First-principles data

## wurtzite ZnO with Na on 4.17% of the cation sites and Sc on 4.17% of the cation sites, stress-free, one quasi-random Zn44Na2Sc2O48 cell, uniform polarization reversal through the layered hexagonal structure
r²SCAN results
remark: not checked against measurements
switching barrier Eb: 89.9 meV per formula unit
energy of the switched state referenced to the as-built state, dopants staying on the same sites: 3.2 meV per formula unit
½ΔP on switching, c-axis component: 82.4 μC cm⁻²

## polar orthorhombic (Pca21) Hf0.5Zr0.5O2 with Lu on 6.25% of the cation sites and Ta on 6.25% of the cation sites, stress-free, one quasi-random Hf14Zr14Lu2Ta2O64 cell, lowest unconstrained path found for polarization reversal in 32 formula units
r2SCAN+rVV10 results
remark: not checked against measurements; its saddle is one of uniform reversal
switching barrier Eb: 53.1 meV per formula unit

## polar orthorhombic (Pca21) ZrO2 with Ti on 6.25% of the cation sites, (001) film at -3% biaxial strain, one quasi-random Zr30Ti2O64 cell, uniform polarization reversal through the tetragonal structure
LDA results
remark: not checked against measurements
switching barrier Eb: 44.0 meV per formula unit
energy of the switched state referenced to the as-built state, dopants staying on the same sites: 2.6 meV per formula unit
½ΔP on switching, c-axis component: 66.4 μC cm⁻²

## ZrO2:(Ga,F) in the polar Pca2₁ phase, 6.25% cation-site Ga and 3.12% anion-site F, stress-free, one quasi-random Zr30Ga2O62F2 cell, uniform polarization reversal with oxygen crossing the cation planes, through Pbcm
r2SCAN+rVV10 results
remark: not checked against measurements
switching barrier Eb: 117.4 meV per formula unit
energy of the switched state referenced to the as-built state, dopants staying on the same sites: 0.2 meV per formula unit
½ΔP on switching, c-axis component: 70.7 μC cm⁻²

## polar orthorhombic (Pca21) Hf0.5Zr0.5O2 with Mn on 6.25% of the cation sites and compensating vacancies on 3.12% of the O sites, stress-free, one quasi-random Hf15Zr15Mn2O62 cell, uniform polarization reversal with the polar and spacer layers swapping roles
GGA-PBEsol results
remark: not checked against measurements
switching barrier Eb: 58.2 meV per formula unit
energy of the switched state referenced to the as-built state, dopants staying on the same sites: 39.2 meV per formula unit
½ΔP on switching, c-axis component: 48.5 μC cm⁻²

## Hf0.5Zr0.5O2, polar orthorhombic phase (Pca21), (111) film at +1% biaxial strain, one quasi-random Hf16Zr16O64 cell, lowest unconstrained path found for polarization reversal in 32 formula units
r2SCAN+rVV10 results
remark: not checked against measurements
switching barrier Eb: 55.5 meV per formula unit

## wurtzite GaN with Sc on 16.7% of the cation sites, (0001) film at -2% biaxial strain, one quasi-random Ga40Sc8N48 cell, lowest unconstrained path found for polarization reversal in 48 formula units
r²SCAN results
remark: not checked against measurements
switching barrier Eb: 108.6 meV per formula unit

## polar orthorhombic (Pca21) HfO2 with Ca on 3.12% of the cation sites and compensating vacancies on 1.56% of the O sites, (111) film at -2% biaxial strain, one quasi-random Hf31CaO63 cell, uniform polarization reversal with the polar and spacer layers swapping roles
GGA-PBEsol results
remark: not checked against measurements
switching barrier Eb: 59.1 meV per formula unit
energy of the switched state referenced to the as-built state, dopants staying on the same sites: 28.1 meV per formula unit
½ΔP on switching, c-axis component: 52.9 μC cm⁻²

## polar orthorhombic (Pca21) Hf0.5Zr0.5O2 with Ca on 3.12% of the cation sites and compensating vacancies on 1.56% of the O sites, (001) film at -2% biaxial strain, one quasi-random Zr16Hf15CaO63 cell, lowest unconstrained path found for polarization reversal in 32 formula units
LDA results
remark: not checked against measurements; the path passes a structure below both polar states
switching barrier Eb: 31.9 meV per formula unit

## polar orthorhombic (Pca21) ZrO2 with Gd on 6.25% of the cation sites and compensating vacancies on 1.56% of the O sites, (001) film at -3% biaxial strain, one quasi-random Zr30Gd2O63 cell, uniform polarization reversal with the polar and spacer layers swapping roles
r2SCAN+rVV10 results
remark: not checked against measurements
switching barrier Eb: 28.4 meV per formula unit
energy of the switched state referenced to the as-built state, dopants staying on the same sites: 16.9 meV per formula unit
½ΔP on switching, c-axis component: 54.5 μC cm⁻²

## polar orthorhombic (Pca21) ZrO2 with Ca on 3.12% of the cation sites and compensating vacancies on 1.56% of the O sites, (111) film at +2% biaxial strain, one quasi-random Zr31CaO63 cell, uniform polarization reversal with the polar and spacer layers swapping roles
r²SCAN results
remark: not checked against measurements
switching barrier Eb: 26.0 meV per formula unit
energy of the switched state referenced to the as-built state, dopants staying on the same sites: 10.9 meV per formula unit
½ΔP on switching, c-axis component: 41.7 μC cm⁻²

## polar orthorhombic (Pca21) HfO2 with Al on 3.12% of the cation sites, Gd on 3.12% of the cation sites and compensating vacancies on 1.56% of the O sites, stress-free, one quasi-random Hf30AlGdO63 cell, uniform polarization reversal with oxygen crossing the cation planes, through Pbcm
r2SCAN+rVV10 results
remark: not checked against measurements
switching barrier Eb: 145.9 meV per formula unit
energy of the switched state referenced to the as-built state, dopants staying on the same sites: -1.1 meV per formula unit
½ΔP on switching, c-axis component: 70.3 μC cm⁻²

## polar Pca2₁ phase of HfO2 with 6.25 cat.% Co and compensating vacancies on 3.12% of O sites, stress-free, one quasi-random Hf30Co2O62 cell, uniform polarization reversal with oxygen crossing the cation planes, through Pbcm
r2SCAN+rVV10 results
remark: not checked against measurements
switching barrier Eb: 148.7 meV per formula unit
energy of the switched state referenced to the as-built state, dopants staying on the same sites: 0.1 meV per formula unit
½ΔP on switching, c-axis component: 65.6 μC cm⁻²

## wurtzite AlN alloyed with Ca and Si at 8.33% and 8.33% of the cation sites, respectively, (0001) film at -1% biaxial strain, one quasi-random Al40Ca4Si4N48 cell, uniform polarization reversal through the layered hexagonal structure
GGA-PBEsol results
remark: not checked against measurements
switching barrier Eb: 498.3 meV per formula unit
energy of the switched state referenced to the as-built state, dopants staying on the same sites: 1.5 meV per formula unit
½ΔP on switching, c-axis component: 136.5 μC cm⁻²

## wurtzite AlN alloyed with Zn and Si at 8.33% and 8.33% of the cation sites, respectively, (0001) film at -3% biaxial strain, one quasi-random Al40Zn4Si4N48 cell, lowest unconstrained path found for polarization reversal in 48 formula units
GGA-PBEsol results
remark: not checked against measurements
switching barrier Eb: 95.8 meV per formula unit

## wurtzite AlN with B on 16.7% of the cation sites, (0001) film at -3% biaxial strain, one quasi-random Al40B8N48 cell, lowest unconstrained path found for polarization reversal in 48 formula units
HSE06 on r2SCAN+rVV10 geometries results
remark: not checked against measurements
switching barrier Eb: 80.0 meV per formula unit

## wurtzite GaN alloyed with Li and Zr at 4.17% and 8.33% of the cation sites, respectively, stress-free, one quasi-random Ga42Zr4Li2N48 cell, lowest unconstrained path found for polarization reversal in 48 formula units
LDA results
remark: not checked against measurements
switching barrier Eb: 95.1 meV per formula unit

## ZrO2, polar orthorhombic phase (Pca21), (001) film at -1% biaxial strain, uniform polarization reversal through the tetragonal structure
LDA results
remark: not checked against measurements
switching barrier Eb: 40.1 meV per formula unit
½ΔP on switching, c-axis component: 59.2 μC cm⁻²

## Lu-doped wurtzite GaN with Lu on 16.7% of cation sites, stress-free, one quasi-random Ga40Lu8N48 cell, uniform polarization reversal through the layered hexagonal structure
HSE06 on r2SCAN+rVV10 geometries results
remark: not checked against measurements
switching barrier Eb: 357.8 meV per formula unit

## La,Y-codoped polar orthorhombic (Pca2_1) ZrO2 with La on 3.12% and Y on 3.12% of the cation sites and compensating vacancies on 1.56% of the O sites, stress-free, one quasi-random Zr30LaYO63 cell, uniform polarization reversal through the tetragonal structure
r2SCAN+rVV10 results
remark: not checked against measurements
switching barrier Eb: 37.6 meV per formula unit
energy of the switched state referenced to the as-built state, dopants staying on the same sites: 27.1 meV per formula unit
½ΔP on switching, c-axis component: 47.4 μC cm⁻²

## polar orthorhombic (Pca21) ZrO2 with Mg on 3.12% of the cation sites and compensating vacancies on 1.56% of the O sites, (111) film at -1% biaxial strain, one quasi-random Zr31MgO63 cell, uniform polarization reversal with oxygen crossing the cation planes, through Pbcm
r2SCAN+rVV10 results
remark: not checked against measurements
switching barrier Eb: 120.3 meV per formula unit
energy of the switched state referenced to the as-built state, dopants staying on the same sites: 0.1 meV per formula unit
½ΔP on switching, c-axis component: 64.6 μC cm⁻²
spontaneous polarisation normal to the film surface, Ps,⊥: 38.1 μC cm⁻²

## In-doped wurtzite AlN with In on 16.7% of cation sites, (0001) film at +1% biaxial strain, one quasi-random Al40In8N48 cell, uniform polarization reversal through the layered hexagonal structure
HSE06 on r2SCAN+rVV10 geometries results
remark: not checked against measurements
switching barrier Eb: 432.5 meV per formula unit

## polar orthorhombic (Pca21) Hf0.5Zr0.5O2 with Te on 12.5% of the cation sites, stress-free, one quasi-random Hf14Zr14Te4O64 cell, uniform polarization reversal through the tetragonal structure
HSE06 on r2SCAN+rVV10 geometries results
remark: not checked against measurements; the tetragonal structure is distorted
switching barrier Eb: 68.6 meV per formula unit

## polar orthorhombic (Pca21) ZrO2 with Ti on 6.25% of the cation sites, stress-free, one quasi-random Zr30Ti2O64 cell, uniform polarization reversal with the polar and spacer layers swapping roles
HSE06 on r2SCAN+rVV10 geometries results
remark: not checked against measurements; the band's highest image may be no saddle; may be too low, as this method's own top may lie elsewhere; another path to the same state is lower
switching barrier Eb: 20.5 meV per formula unit

## polar orthorhombic (Pca21) Hf0.5Zr0.5O2 with Ti on 6.25% of the cation sites, (111) film at -1% biaxial strain, one quasi-random Hf15Zr15Ti2O64 cell, lowest unconstrained path found for polarization reversal in 32 formula units
r2SCAN+rVV10 results
remark: not checked against measurements
switching barrier Eb: 37.5 meV per formula unit

## polar Pca2₁ phase of HfO2 with 3.12 cat.% Mg and compensating vacancies on 1.56% of O sites, (111) film at -2% biaxial strain, one quasi-random Hf31MgO63 cell, uniform polarization reversal through the tetragonal structure
HSE06 on r2SCAN+rVV10 geometries results
remark: not checked against measurements
switching barrier Eb: 48.4 meV per formula unit

## polar orthorhombic (Pca21) HfO2 with La on 12.5% of the cation sites and Mo on 6.25% of the cation sites, stress-free, one quasi-random Hf26La4Mo2O64 cell, uniform polarization reversal with the polar and spacer layers swapping roles
LDA results
remark: not checked against measurements
switching barrier Eb: 26.0 meV per formula unit
energy of the switched state referenced to the as-built state, dopants staying on the same sites: 15.9 meV per formula unit
½ΔP on switching, c-axis component: 46.8 μC cm⁻²

## wurtzite Al0.67Sc0.33N with Y on 2.08% of the cation sites, stress-free, one quasi-random Al31Sc16YN48 cell, lowest unconstrained path found for polarization reversal in 48 formula units
GGA-PBEsol results
remark: not checked against measurements
switching barrier Eb: 59.3 meV per formula unit

## Gd,Ce-codoped polar orthorhombic (Pca2_1) HfO2 with Gd on 6.25% and Ce on 3.12% of the cation sites and compensating vacancies on 1.56% of the O sites, stress-free, one quasi-random Hf29Gd2CeO63 cell, uniform polarization reversal with the polar and spacer layers swapping roles
GGA-PBEsol results
remark: not checked against measurements; another path to the same state is lower
switching barrier Eb: 86.6 meV per formula unit

## wurtzite Al0.67Sc0.33N with P on 8.33% of the anion sites, stress-free, one quasi-random Al32Sc16P4N44 cell, lowest unconstrained path found for polarization reversal in 48 formula units
r2SCAN+rVV10 results
remark: not checked against measurements
switching barrier Eb: 57.0 meV per formula unit

## polar Pca2₁ phase of Hf0.5Zr0.5O2 with 3.12 cat.% Mg and compensating vacancies on 1.56% of O sites, (001) film at -3% biaxial strain, one quasi-random Zr16Hf15MgO63 cell, uniform polarization reversal through the tetragonal structure
r2SCAN+rVV10 results
remark: not checked against measurements
switching barrier Eb: 53.5 meV per formula unit
energy of the switched state referenced to the as-built state, dopants staying on the same sites: 14.5 meV per formula unit
½ΔP on switching, c-axis component: 58.5 μC cm⁻²

## Gd-doped wurtzite GaN with Gd on 8.33% of cation sites, (0001) film at 0% biaxial strain, one quasi-random Ga44Gd4N48 cell, uniform polarization reversal through the layered hexagonal structure
GGA-PBEsol results
remark: not checked against measurements
switching barrier Eb: 485.8 meV per formula unit
energy of the switched state referenced to the as-built state, dopants staying on the same sites: 0.4 meV per formula unit